Simulation summary

| crystal | case | method | remark | result |
|---|---|---|---|---|
| gaseous BH2(NMe2) | name: (dimethylamino)borane | binary-encounter-Bethe (BEB) theory on G0W0 levels//ωB97X-D3(BJ) | not checked against measurements | total electron impact ionisation cross-section at 10 eV 0.00877 Å²; total electron impact ionisation cross-section at 12 eV 0.270 Å²; total electron impact ionisation cross-section at 15 eV 1.17 Å²; total electron impact ionisation cross-section at 20 eV 3.60 Å²; total electron impact ionisation cross-section at 30 eV 7.26 Å²; total electron impact ionisation cross-section at 50 eV 10.2 Å² |
| gaseous GaMe(CF3) | name: methyl(trifluoromethyl)gallium | binary-encounter-Bethe (BEB) theory on G0W0 levels//ωB97X-D3(BJ) | not checked against measurements | total electron impact ionisation cross-section at 10 eV 0.182 Å²; total electron impact ionisation cross-section at 12 eV 0.484 Å²; total electron impact ionisation cross-section at 15 eV 1.07 Å²; total electron impact ionisation cross-section at 20 eV 3.00 Å²; total electron impact ionisation cross-section at 30 eV 6.41 Å²; total electron impact ionisation cross-section at 50 eV 9.81 Å² |
| gaseous NiCl2(NCMe) | name: (acetonitrile)dichloronickel | binary-encounter-Bethe (BEB) theory on G0W0 levels//ωB97X-D3(BJ) | not checked against measurements | total electron impact ionisation cross-section at 10 eV 0.000437 Å²; total electron impact ionisation cross-section at 12 eV 0.654 Å²; total electron impact ionisation cross-section at 15 eV 2.50 Å²; total electron impact ionisation cross-section at 20 eV 5.68 Å²; total electron impact ionisation cross-section at 30 eV 10.5 Å²; total electron impact ionisation cross-section at 50 eV 14.8 Å² |
| gaseous FeH2(CO) | name: carbonyldihydridoiron | binary-encounter-Bethe (BEB) theory on Hartree-Fock orbitals with an ωB97M-V threshold | not checked against measurements; a ground state's spin is unsure | total electron impact ionisation cross-section at 10 eV 0.0764 Å² |